In5P3As2 (Imm2); r²SCAN; heat of formation -0.4 eV/atom
Mg2Ge (P-62m); PET-MAD-S 1.6 (machine-learned potential); heat of formation -0.3 eV/atom [experimental value: Mg2Ge (Fm-3m): formation enthalpy = -115 kJ/mol (298 K, derived from thermodynamic data)]